compound  system  functional  remark  k_B T² d ln k/dT for the reaction from the adsorbed state at 250 °C [eV]  lg(k/s⁻¹) for the reaction starting from the adsorbed state, 250 °C  decadic logarithm of the reverse reaction rate constant, k in s⁻¹, at 250 °C  log10 of the reactive uptake coefficient at 250 °C
methylated amorphous SiO2 (a model of SiOCH), with 2.8 Si-CH3 and 1.4 OH per nm²  reaction OH* + BuSH → SBu* + H2O (BuSH = butanethiol), 1.45 nm² cell, gas at 10 Pa  transition-state theory on optB88-vdW//r2SCAN+rVV10  r2SCAN+rVV10 missed its lab check on sticking probabilities; one patch of a glass that a learned potential made; the slab may have a lower form; with estimated vibrations  1.73  -5.2  3.8  -13.9